First-principles data

## reaction H2* → 2 H* on Ru(0001) precovered with 1.9 dmbd per nm², 1.59 nm² cell, dmbd: 2,3-dimethylbutadiene
r2SCAN+rVV10//rev-vdW-DF2 results
remark: the same calculation in rev-vdW-DF2 missed its lab check on clean surfaces' barriers; the clean surface's cell may differ in width
ΔETS relative to the clean surface (gas-phase reference for both): 0.04 eV

## reaction Rh(acac)3* → Rh(CH3C(O)CHC(CH2)O)(acac)2* + H* on Rh(111) precovered with 3.8 NH per nm², 1.57 nm² cell, acac: acetylacetonate
RPBE//rev-vdW-DF2 results
ΔETS relative to the clean surface (gas-phase reference for both): 1.03 eV

## elementary step NH3* + Cl* ⟶ NH2* + HCl* on Cl-precovered Mo(110) at 8.9 Cl per nm², supercell area of 1.12 nm²
RPBE//rev-vdW-DF2 results
remark: the barrier may be too high, as the path starts above the reactants' lowest state; the layer rearranges into a higher form than its reference, and a lower one may exist; it binds differently on the clean surface; the clean surface's value is doubtful
ΔETS relative to the clean surface (gas-phase reference for both): 1.91 eV